First-principles data

compound	space group	system	method	distance from strontium to the furthest atom in its first coordination sphere [Å]	strain along the (001) plane normal [%]
BST 50/50	Cm	ε_biax = +2% in the (001) plane	PBEsol	3.069	-1.596